DFT results

Calculations on gold on the silicon site in alpha-quartz SiO2 in P3221 (overall spin moment 1 μB when the defect charge is 0, 0 μB when it is -1) with DD-r²SCAN (remark: such barriers missed their lab check, and real ones can be far lower) yield a Marcus barrier height for hole trapping at the defect with charge -1 of 1.40 eV.
With transition-state theory on rev-vdW-DF2//r²SCAN+rVV10, we obtain for RuO4 adsorbed on a full inhibitor layer of acetic acid (bound by AcOH → C2H3O2* + ½ H2; 7.6 per nm²), less one molecule per cell, on Ru (0001), bare (in-plane cell area 1.57 nm²) (remark: not checked against measurements; its electronic state is in doubt; with estimated vibrations) an Arrhenius E_des for intact molecular desorption at 250 °C of 3.51 eV, a base-10 logarithm of the rate constant for desorption of the intact molecule in s⁻¹ at 150 °C of -24.1, a base-10 logarithm of the rate constant for desorption of the intact molecule in s⁻¹ at 250 °C of -16.1 and a base-10 logarithm of the rate constant for desorption of the intact molecule in s⁻¹ at 350 °C of -10.7.
Calculations on a Si dangling bond (backed by three N) near the interface of Si3N4 on the polar faces of GaN (1.0 Å into the amorphous Si3N4 from interface 2, the N face, (000-1), of GaN against Si3N4, total charge 0, reaction: Si• + H2 → Si-H + H) with r²SCAN (remark: one path at one site in one model; not checked against measurements) yield an energy barrier from the initial state to the transition state of 0.56 eV.
With r²SCAN+rVV10, we obtain for silicon (110), monolayer hydrogen-terminated (one H per top Si atom), after 9.6 H per nm² are replaced by fluorine (1.25 nm² slab cell) a mean Bader charge before modification of surface Si bonded to 1 F of the added atoms of 0.67 e, a mean Bader charge of surface Si bonded to 1 added F, after modification of 0.89 e, an average backbond length to Si before the modification for surface Si bound to 1 of the added F (intact backbonds only) of 2.346 angstrom and a mean d(Si–Si) of intact back bonds, post-modification, surface Si with 1 added F of 2.350 angstrom.
Calculations on a free pair of neutral manganese and lutetium atoms (lowest electronic state found, relative to the separated-atom limit) with scalar-relativistic CCSD(T) (remark: not checked against measurements) yield an interatomic potential energy U(r) at r = 2.2 Å of 0.726 eV.
Calculations on a Si atom (bonded to H and 3 C) of intact adsorbed SiHMe3 on bare α-Al2O3(0001) (coverage 0.73 per nm²) with HSE06 ΔSCF on r²SCAN+rVV10 geometries (remark: not checked against measurements; at best metastable, as a reacted form is lower) yield a core-level Si 2p3/2 binding-energy shift (relative to Si bonded to H and 3 C in gaseous SiHMe3) of 0.40 eV.
With r²SCAN ΔSCF, we obtain for an In atom (with a share of the trapped electrons; neighbours O at 2.11, 2.14, 2.21, 2.24 and 2.34 Å; nearest metal In at 3.03 Å; 4.46 Å from the defect) at interstitial H (charge -1; as a hydroxyl; nearest metals Ga at 2.4 Å, In at 2.8 Å, In at 2.8 Å, Ga at 2.9 Å and Zn at 2.9 Å) in amorphous InGaZnO4 of low density (5.53 g/cm³) (remark: not checked against measurements; a learned potential made the glass; it may ionize in a larger cell; metals trap two of the electrons, and in HSE06 such forms are almost never as stable as charge +1; includes a lasting rearrangement of the glass; without the cell's charged background, about 0.2 eV higher per unit of positive charge) a XPS chemical shift ΔEb of the In 3d level relative to its mean in the defect-free film of -0.18 eV.
With GGA-PBEsol, we obtain for h-BN-like Al0.67Sc0.33N with 8.33% B substitution on the cation sublattice, layers constrained to be planar (epitaxially strained to the (0001) plane of the wurtzite phase at -3% biaxial strain, single Al28Sc16B4N48 SQS) (remark: not checked against measurements) a relative energy with respect to the wurtzite film of 281.2 meV per formula unit.
Calculations on Si migration by the vacancy mechanism in monoclinic ZrO2 in P21/c (path: the lowest for long-range travel within one plane, on Zr's site, paired with a vacancy of Zr, charge -4) with GGA-PBEsol (remark: a rival form or path lies close; not checked against measurements) yield a ΔVm (> 0 if the migration barrier rises under compression) of -16.5 Å³, a rate of change of the diffusion barrier with equibiaxial tensile strain in the (001) plane of 144 meV/% and a strain derivative of the migration barrier for uniaxial stress along [100] (tensile strain positive) of 27 meV/%.
With HSE, we obtain for cobalt at an interstitial site in monoclinic HfO2 (total magnetization (μB): 2 for q = +1, 1 for q = 0, metastable minimum for q = 0) a trap level Et − Ev (+1/0) of 4.75 eV and a trap depth Ec − Et (+1/0) of 0.97 eV.
With DLPNO-CCSD(T)/CBS//B3LYP-D4 plus ωB97M-V/SMD solvation, we obtain for the aqueous reaction H2O + Ga(OH)2(NHGa(OH)2(H2O))(H2O) → Ga(OH)2(NH2)(H2O) + Ga(OH)3(H2O) (undissociated molecules at 1 mol/L in pure water, no explicit solvent) (remark: checked against only a few measurements) a Gibbs free energy of reaction at 25 °C of -15.6 kJ/mol.
Calculations on an isolated pair of neutral Sr and Te atoms (lowest electronic state found, spin-unrestricted) with scalar-relativistic Hartree-Fock (remark: unlike r2SCAN's) yield a number of excess majority-spin electrons at a distance of 0.45 Å of 4.